Computed values

We ran WC on C$_3$Ta$_3$W$_2$Zr (P3m1) (remark: doubtful: it includes the strain energy of another functional's geometry) and found that its energy of formation is -0.48 eV/atom. When AgBi$_3$Cu$_3$ (I4mm) is calculated with r²SCAN+SOC, the density of states within about 0.2 eV of the Fermi level is 0.299 states/eV per atom. When Rb3VSeTe3 (R3m) is calculated with TASK, the mean electron mass is 1.62 m_e. When Sc5RhPd4 (P4/mmm) (-2% biaxial strain in the (100) plane) is calculated with PBEsol (remark: doubtful), the energy relative to the unstrained cell is 7.733 meV/atom. We ran GW (G0W0@r²SCAN) on CH$_4$N$_2$Se (P4/nmm) (at 2 gigapascals) and found that its calculated smallest direct gap is 6.361 eV. When C$_{12}$H$_{10}$Br$_2$ZnN$_2$O$_4$ (P-1) is calculated with rVV10, the volume is 11.1 Å³/atom. When AlNi$_5$Se$_2$ (I4/mmm) ((001)-plane biaxial strain: +0.75%) is calculated with rev-vdW-DF2, the density of states within about 0.2 eV of the Fermi level is 0.587 states/eV per atom, the energy relative to the unstrained cell is 0.728 meV/atom and the mean in-plane stress, positive in tension is 1.078 GPa. When Y4SeO2 (R-3m) (+0.5% biaxial strain in the (11-20) plane) is calculated with HSE06, the density of states within about 0.2 eV of the Fermi level is 0.317 states/eV per atom, the energy relative to the unstrained cell is 0.562 meV/atom and the mean in-plane stress, positive in tension is 0.910 GPa. We ran HSE06 on SrAgGe3 (I4mm) and found that its energy of formation is -0.25 eV/atom. When AuPt$_5$ (Cmmm) is calculated with PET-OMat-S (machine-learned potential), the energy of formation is 0.03 eV/atom. We ran TM on Hf$_2$NOZr$_6$ (Fm-3m) (-0.5% uniaxial deformation along [110]) and found that its density of states within about 0.2 eV of the Fermi level is 0.798 states/eV per atom. We ran HSE06 on CdPbSeTe (P-4m2) (same cell size and shape as HgCdSeTe) and found that its calculated smallest direct gap is 0.939 eV. We ran PET-OMAD-S (machine-learned potential) on AuInPd (I4mm) (-1.5% uniaxial deformation along [001]) and found that its energy relative to the unstrained cell is 0.580 meV/atom and its uniaxial stress, positive in tension is -0.770 GPa. We ran LAK on MgSb$_2$ (Cmce) (remark: doubtful: it includes the strain energy of another functional's geometry) and found that its energy of formation is -0.08 eV/atom. We ran LDA on Pd$_2$Se$_3$ (R-3m) (at 1 gigapascals) and found that its calculated band gap is 0.00 eV. We ran r2SCAN on CoGeIrSc (F-43m) (at 5 gigapascals) and found that its net moment is 0.26 μB/atom.